Calculated properties

rMS-RPBEl predicts that the Ti2WAl (110) surface (space group P4/mmm) (11.4 Å film) (remark: doubtful: it includes the strain energy of another functional's geometry) has a γ_surf of 2.3 J/m².
r2SCAN+rVV10 gives the BaIrNiSi2 (100) surface (space group I-4m2) (8.0 Å film) a γ_surf of 1.3 J/m².
vdW-DF-cx predicts that the Fe2TlS2 (100) surface (space group I4/mmm) (7.3 Å film) (remark: doubtful: it includes the strain energy of another functional's geometry) has a γ_surf of 1.1 J/m².
vdW-DF-cx predicts that the HgZn4S3Se2 (010) surface (space group Imm2) (7.9 Å film) has a γ_surf of 0.6 J/m².
PET-OMat-S (machine-learned potential) gives the Sb4Te3 (11-20) surface (space group R-3m) (6.5 Å film) a γ_surf of 0.3 J/m².
DFT (PBEsol) gives the Fe2Al (110) surface (space group I4_1/amd) (3.8 Å film) a γ_surf of 2.5 J/m².
HSE12 predicts that the Pd8AuZn2 (001) surface (space group C2/m) (5.9 Å film) (remark: doubtful: it includes the strain energy of another functional's geometry) has a γ_surf of 1.5 J/m².
HSE06 hybrid DFT predicts that the Mg3CuAl3Ge2 (10-10) surface (space group P-62m) (5.8 Å film) (remark: doubtful: it includes the strain energy of another functional's geometry) has a γ_surf of 1.0 J/m².
r2SCAN+SOC predicts that the BaMg2AgZn (100) surface (space group I4mm) (6.8 Å film) has a γ_surf of 0.7 J/m².
vdW-DF2 predicts that the (11-20) surface of CdZn2S3 (space group R3m) (5.8 Å film) (remark: doubtful: it includes the strain energy of another functional's geometry) has a γ_surf of 0.4 J/m².
HSE06 hybrid DFT predicts that the (100) surface of AgCd2AlSe4 (space group I-42m) (6.0 Å film) has a γ_surf of 0.5 J/m².
DFT (PBEsol) gives the RhIn2 (10-10) surface (space group P-62m) (12.8 Å film) a γ_surf of 1.1 J/m².
rigid-ion Morse (force field) predicts that the CaGeO3 (11-20) surface (space group R-3) (10.3 Å film) has a γ_surf of 1.4 J/m².
DFT-LDA gives the CaZnPH (11-20) surface (space group R-3m) (6.0 Å film) (remark: doubtful: it includes the strain energy of another functional's geometry) a γ_surf of 1.0 J/m².
r2SCAN+D4 predicts that the (110) surface of La5Cu4Zn (space group P4/mmm) (5.1 Å film) (remark: doubtful: it includes the strain energy of another functional's geometry) has a γ_surf of 0.9 J/m².
BEEF-vdW gives the Cd3Zn2Se2Te3 (11-20) surface (space group R3m) (8.7 Å film) (remark: doubtful: it includes the strain energy of another functional's geometry) a γ_surf of 0.3 J/m².